formula	symmetry	system	method	remark	result	measured
CoFe₂Mn₂	C2/m, No. 12	-	r2SCAN	-	density of states within about 0.2 eV of the Fermi level 0.855 states/eV per atom; spin polarisation near the Fermi level 49.13 %; largest spin moment on one atom 2.540 μB	-
CoCuSn2	P-3m1	-	PET-OMat-S (machine-learned potential)	-	shear modulus (Hill average) 35.19 GPa; Young's modulus (Hill average) 94.06 GPa; elastic constant C11 135.0 GPa; elastic constant C12 89.18 GPa; elastic constant C13 64.55 GPa; elastic constant C33 155.7 GPa	-
SnGa (101̄0) surface	P6₃/mmc, No. 194	11.5 Å film	LDA	doubtful: it includes the strain energy of another functional's geometry	surface energy 0.59 J/m²	-
GaInSe₂	P3̄m1, No. 164	cadmium replacing gallium (Cd_Ga), under -1.2% of biaxial strain in the (0001) plane, 1 in 8	MACE-MPA-0+D3(BJ) (machine-learned potential)	-	substitution energy 0.82 eV	-
NbCo3	P63/mmc	-	PBE	-	lattice constant a 5.167 Å; lattice constant c 4.144 Å	-
WSiC₂	R3m, No. 160	-	PBE	-	formation energy 0.27 eV per atom	-
ZnCdHg10Te12	P1	-	PET-OMAD-S (machine-learned potential)	-	shear modulus (Hill average) 13.19 GPa; Young's modulus (Hill average) 34.69 GPa; highest zone-centre vibration of the computed cell 199.4 cm⁻¹; energy of mixing from CdHg5Te6 and ZnHg5Te6 in the P1 structure 0.540 meV/atom; Poisson's ratio (Hill average) 0.316; longitudinal speed of sound in a polycrystal 2.373 km/s	-
CoTiSi (0 0 1) surface	Pnma, No. 62	13.8 Å film	PBEsol	-	theoretical band gap 0.00 eV	-
CuAl (101̄0) surface	R3̄m, No. 166	6.4 Å film	PBE	doubtful: it includes the strain energy of another functional's geometry	surface energy 0.97 J/m²	-
chlorargyrite (silver monochloride)	-	-	PBE	-	lattice constant a 5.606 Å; density 5.404 g/cm³; mean distance to the nearest neighbour 2.803 Å; shortest distance between two atoms 2.803 Å	a = 5.54 Å (sodium chloride structure, 298 K), density 5.56 g/cm³ (face centered cubic)
Bi4S3Te3	C2/m	sheet, 1 layer	LDA	-	electron affinity 5.32 eV	-
WC-type niobium(III) nitride (112̄0) surface	-	5.9 Å film	PBE	doubtful: it includes the strain energy of another functional's geometry	surface energy 2.85 J/m²	-
beta-potassium bismuth disulfide (112̄0) surface	-	10.4 Å film	PBEsol+D3(BJ)	doubtful: it includes the strain energy of another functional's geometry	surface energy 0.80 J/m²	-
NiMoP2	P63/mmc	neutral Ni interstitial, 32-atom cell, from the pure elements	PBEsol	-	formation energy 0.95 eV	-
PdPtSi	F4̄3m, No. 216	neutral silicon on the platinum site (Si_Pt), 24-atom cell, from the pure elements	r2SCAN	-	formation energy 2.48 eV	-
SnGeBi₄Te₈	C2/m, No. 12	-	PW91	-	hole mass (harmonic mean over directions) 0.084 m_e	-
CoAl	C2/m	(010) surface, 3.9 Å film	PBE	-	density of states within about 0.2 eV of the Fermi level 0.978 states/eV per atom; spin polarisation near the Fermi level -36.74 %; largest spin moment on one atom 1.289 μB	-
caesium iodide (1 1 0) surface	Fm3̄m, No. 225	13.5 Å film	PBEsol	-	ionization energy 5.14 eV	CsI (Pm-3m): ionisation energy 6.4 eV (photoemission threshold)
Be2AlNi3	P-3m1	-	SevenNet-0 (machine-learned potential)	-	formation energy -0.53 eV per atom	-
TiZrN₂	R3̄m, No. 166	vanadium replacing titanium, 25% V	r2SCAN+rVV10	-	density of states within about 0.4 eV of the Fermi level 0.336 states/eV per atom; spin polarisation near the Fermi level -5.67 %; largest spin moment on one atom 1.721 μB	-
InAuMnZr	P4mm, No. 99	-	PBE	-	density of states within about 0.2 eV of the Fermi level 0.762 states/eV per atom; mean Fermi velocity 3.407 10⁵ m/s; spin polarisation near the Fermi level -46.20 %; largest spin moment on one atom 3.253 μB	-
gallium monoarsenide (1 1 0) surface	-	4.1 Å film	HSE06@PBE	-	electron affinity 3.39 eV	electron affinity 4.07 eV (single crystal, (110) face, photoelectric threshold minus gap)
icosahedral boron arsenide (B₆As)	-	-	r2SCAN+D4	-	formation energy -0.21 eV per atom	-
antifluorite Na2S	Fm-3m	(110) surface, 13.9 Å film	revPBE+D3	-	electron affinity 2.08 eV	-
Zn₂Cd₂SiGeS₈	C2/m, No. 12	-	PBE	-	transverse speed of sound in a polycrystal 2.379 km/s; elastic Debye temperature 291.5 K	-
WMoInCsO₈	P3m1, No. 156	neutral vacancy on the oxygen sublattice (V_O) (site 2 of 4), 36-atom cell, from the pure elements	PBEsol	doubtful: it includes the strain energy of another functional's geometry	formation energy 4.82 eV	-
Zn₄Sr₃Sb₄	C2/m, No. 12	-	r2SCAN	-	density of states within about 0.4 eV of the Fermi level 0.330 states/eV per atom	-
Tl₃Gd (1 1 1) surface	Pm3̄m, No. 221	5.5 Å film	WC	-	magnetic moment 1.75 μB per atom	-
NiTeSe (112̄0) surface	P3m1, No. 156	9.3 Å film	PBE	-	work function 4.75 eV	-
FeOCl-type zirconium nitride iodide	-	-	r2SCAN+D3(BJ)	-	volume 24.3 Å³ per atom	-
HgPbSe₂	R3m, No. 160	ultrathin sheet, 2 layers	PBEsol+D3	doubtful	ionization energy 5.81 eV	-
Ti₂ZrN₃ (0 0 1) surface	Immm, No. 71	9.3 Å film	PBE	-	surface energy 2.68 J/m²	-